Calculated properties

HCO adsorbed on Si-terminated CoSi2(111) was studied in rev-vdW-DF2, where its net Bader charge on the adsorbate equals -0.79 e, its work function change on adsorption (one adsorbate per 1.12 nm²) equals -0.14 eV and its highest harmonic wavenumber of the adsorbate equals 2918 cm-1.
An In atom (bonded to 5 O; to 6 O without the defect; 2.51 Å from the defect) at an O vacancy (charge 0; the missing O was bonded to 3 In and 1 Zn; nearest metals Zn at 1.8 Å, In at 2.0 Å, In at 2.5 Å, In at 2.7 Å and Zn at 2.8 Å) in amorphous indium zinc oxide with an atomic In:Zn ratio of 1:1 was studied in r2SCAN meta-GGA (remark: not checked against measurements; a learned potential made the glass; with the core hole its sign may differ), where its initial-state In 1s binding-energy shift (relative to its element's mean in the defect-free film) equals 0.01 eV and its initial-state In 1s binding-energy shift (relative to the same atom without the defect) equals 0.22 eV.